Simulation summary

ordered Sr$_{0.2}$Ca$_{0.8}$O [I4/m] by r2SCAN -> density 3.76 g/cm³, energy above competing phases 24 meV/atom, cohesive energy 5.58 eV/atom
MgBe$_8$P$_6$ [P2$_1$/m] by r2SCAN -> density 2.29 g/cm³, energy above competing phases 10 meV/atom, cohesive energy 3.90 eV/atom
SnTeS4 [P2/c] by r2SCAN -> density 4.08 g/cm³, energy above competing phases 65 meV/atom, cohesive energy 3.07 eV/atom
CuInO [P3] by r2SCAN -> density 7.82 g/cm³, energy above competing phases 60 meV/atom, cohesive energy 4.03 eV/atom, states at Fermi level 0.13 per eV per atom
WNi3P5 [P21/m] by r2SCAN+rVV10 -> density 7.23 g/cm³, energy above competing phases 51 meV/atom, cohesive energy 4.98 eV/atom, states at Fermi level 0.30 per eV per atom
SrPdBi$_2$ [P4/nmm], non-spin-polarized by r2SCAN -> density 8.78 g/cm³, cohesive energy 3.25 eV/atom, states at Fermi level 0.546 per eV per atom
LaPO$_4$ (lanthanum(III) phosphate) [I4$_1$/a] by r2SCAN -> density 5.23 g/cm³, cohesive energy 6.35 eV/atom; vs measured: LaPO4 (monazite, P21/c): density = 5.08 g/cm³ (calculated from cell)
CuIn$_2$GeO$_6$ [P2$_1$/c] by r2SCAN+rVV10 -> density 7.11 g/cm³, energy above competing phases 44 meV/atom, cohesive energy 4.71 eV/atom
YAu$_3$P$_2$ [C2/m] by r2SCAN+rVV10 -> density 10.09 g/cm³, energy above competing phases 79 meV/atom, cohesive energy 4.40 eV/atom, states at Fermi level 0.15 per eV per atom
HfW$_2$O$_6$ [P2$_1$/c] by r2SCAN -> density 10.39 g/cm³, energy above competing phases 40 meV/atom, cohesive energy 7.00 eV/atom, states at Fermi level 0.08 per eV per atom
BiNbSb$_2$Te$_6$ [P1] by r2SCAN+rVV10 -> density 6.82 g/cm³, energy above competing phases 34 meV/atom, cohesive energy 3.25 eV/atom, states at Fermi level 0.08 per eV per atom
Zn$_3$(PO$_4$)$_2$ (trizinc diphosphate) [P2$_1$/c] by r2SCAN -> density 4.41 g/cm³, energy above competing phases 18 meV/atom, cohesive energy 4.72 eV/atom; vs measured: Zn3(PO4)2 (monoclinic): density = 4 g/cm³ (288 K)
Ge2Bi5 [P3] by r2SCAN+rVV10 -> density 8.60 g/cm³, energy above competing phases 56 meV/atom, cohesive energy 2.92 eV/atom
Fe4W2O9 [C2/c] by r2SCAN+U -> density 7.17 g/cm³
AuBS$_2$ [Cc] by r2SCAN -> density 6.95 g/cm³, cohesive energy 4.04 eV/atom
Si2Bi2Se [P-1] by r2SCAN+rVV10 -> density 6.35 g/cm³, energy above competing phases 77 meV/atom, cohesive energy 3.57 eV/atom
PtGaAlO5 [P2/c] by r2SCAN -> density 7.73 g/cm³, energy above competing phases 27 meV/atom, cohesive energy 5.18 eV/atom
Sc3BSe6 [C2/m] by r2SCAN+rVV10 -> density 4.54 g/cm³, energy above competing phases 156 meV/atom, cohesive energy 4.89 eV/atom
HfZr$_3$W$_2$Re$_6$ [P3m1] by r2SCAN -> density 15.21 g/cm³, energy above competing phases 8 meV/atom, cohesive energy 7.40 eV/atom, states at Fermi level 0.85 per eV per atom
Li$_6$MnO$_4$ [P$\bar{4}$2m] by r2SCAN+U -> density 2.62 g/cm³
TaMoO$_4$ [P$\bar{1}$] by r2SCAN -> density 8.21 g/cm³, cohesive energy 6.73 eV/atom
NaInSe$_2$ [I4$_1$/amd] by r2SCAN+rVV10 -> density 5.18 g/cm³, energy above competing phases 56 meV/atom, cohesive energy 3.25 eV/atom
BaLaSbO$_5$ [Pnma] by r2SCAN -> density 6.46 g/cm³, energy above competing phases 26 meV/atom, cohesive energy 5.58 eV/atom
LuFeAl2 [Cmcm] by PBEsol -> density 7.12 g/cm³, energy above competing phases 65 meV/atom, states at Fermi level 0.86 per eV per atom
A-site-ordered perovskite LaMn$_3$Cr$_4$O$_{12}$ by r2SCAN -> density 5.79 g/cm³, energy above competing phases -9 meV/atom, cohesive energy 5.60 eV/atom
KCrN$_2$ [R32] by r2SCAN -> density 3.22 g/cm³, energy above competing phases 9 meV/atom, states at Fermi level 0.34 per eV per atom
YBeO$_2$F [Pnma] by r2SCAN -> density 4.14 g/cm³, energy above competing phases 359 meV/atom, cohesive energy 6.25 eV/atom
Sr$_8$Mo$_6$O$_{21}$ [R3], non-spin-polarized by r2SCAN -> density 5.81 g/cm³, cohesive energy 5.71 eV/atom, states at Fermi level 0.308 per eV per atom
Fe6CoRu2Rh2Ga [P2/m] by r2SCAN -> density 9.37 g/cm³, cohesive energy 5.10 eV/atom, states at Fermi level 0.408 per eV per atom
HgI$_2$ (mercury diiodide) [P$\bar{3}$m1] by r2SCAN+rVV10 -> density 6.95 g/cm³, energy above competing phases 38 meV/atom, cohesive energy 1.51 eV/atom; vs measured: HgI2 (P42/nmc): cohesive energy = 91.1 kcal/mol (298 K); HgI2 (α, tetragonal, red, P42/nmc): density = 6.36 g/cm³ (293 K)
Ti$_2$MoFe$_6$ [R$\bar{3}$m] by r2SCAN -> density 7.37 g/cm³, energy above competing phases 84 meV/atom, cohesive energy 4.84 eV/atom, states at Fermi level 0.70 per eV per atom
BiIn$_3$Te$_6$ [R$\bar{3}$m] by r2SCAN+rVV10 -> density 6.33 g/cm³, energy above competing phases 101 meV/atom, cohesive energy 2.83 eV/atom, states at Fermi level 0.38 per eV per atom